DFT-HSE06 gives an atomically thin sheet of PtS2 (Pbca, #61) (4 layers) an EA of 3.60 eV.
DFT-HSE06 predicts that a slab cut parallel to the (010) plane of V3W3Cr2 (about 8 Å thick ({110} on the underlying tetragonal axes), with Ta for the outermost V) has a calculated electronic band gap of 0.00 eV.
DFT-HSE06 predicts that Mg substituting for In (site 4 of 6) in In6GaPAs6 (Imm2) (1 in 12) (remark: doubtful: it includes the strain energy of another functional's geometry) has a substitution energy of 0.40 eV.
GAM gives Mn_Al in TaCo2Al (Fm-3m, #225) (1 in 8) (remark: doubtful: it includes the strain energy of another functional's geometry) a substitution energy of 0.90 eV.
MS0 predicts that the LaBiO3 (0001) surface (R-3, #148) (9.9 Å film) has an EA of 0.64 eV.
optB86b-vdW gives Y4AlS3 (Cmmm) a DOS near EF (about ±0.4 eV) of 0.380 states/eV per atom.
HSE03 gives the (11-20) surface of SrMgPd2 (R-3m) (4.5 Å film) an electron work function of 3.64 eV.
DFT-r2SCAN gives the (010) surface of Ti2TaMo6 (C2/m) (13.2 Å film) an electron work function of 4.71 eV.